Simulation summary

Al20Si4P15 (Pmma), wavelength: 555, thickness: 200 | r2SCAN | b* -3 | chroma √(a*² + b*²) 5 | integrated solar absorptance A_sol of an optically flat surface 70 % | visible light transmittance of a film 200 nm thick 7 % | spectral width of the hyperbolic region 0.35 eV | variation of reflectance R with polarisation at 555 nm 13 points
Li2Mg2Zr2Ir2Sn3 (P3m1), no spin | r2SCANh | calculated E_gap 0.6 eV
NaNbSiO5 (Pnma) | r2SCAN | magnetic moment 0.0 μ_B/atom
SrLa2Se2S2 (Fdd2) | r2SCAN with the gap of HSE06, with independent particles | film extinction coefficient at 248 nm 1.59 | optical constant n of the film at a wavelength of 248 nm 2.84
MgMnB4 (Pbam), double counting: fixed, bands: r2scan, kelvin: 600 | r2SCAN+DMFT at 600 K with a fixed double counting | relative resistivity variation (assumed scattering rate 1/τ → 0.1/τ) 21 % | electronic contribution to the thermal conductivity of the paramagnetic phase at 600 K (DMFT) 4.0 W/m·K
TiTa7 (Pm-3) | r2SCAN | ΔH_f 0.0 eV atom⁻¹
HgIn (I41md) | r2SCAN | E_p,mid/E_p,max of the three principal plasma energies 0.86 | integrated solar absorptance A_sol of an optically flat surface 19 % | visible light transmittance of a film 10 nm thick 17 % | negative of the ratio of the real to the imaginary part of the permittivity at 633 nm 1.20 | reflectance R at λ = 633 nm 80 % | variation of reflectance R with polarisation at 633 nm 6 points
(22-1) ZrTe2Br5 surface (C2/m) | r2SCAN+rVV10 | surface formation energy 0.2 J m-2